A surface P atom (bonded to 3 In, and to Si of the adsorbate; 0.3 Å below the adsorbate-free surface's top heavy atom) beside the adsorbed product of the step Si2Cl6 → SiCl3* + SiCl3* (SiCl3 = trichlorosilyl) on bare InP(110) (coverage 0.68 per nm²) was studied in r²SCAN+rVV10 (remark: the product may have lower forms), where its smallest bonded P–In distance equals 2.59 angstrom, its P-In bond length (max) equals 2.69 angstrom and its P(surface)-Si(adsorbate) bond distance equals 2.20 angstrom.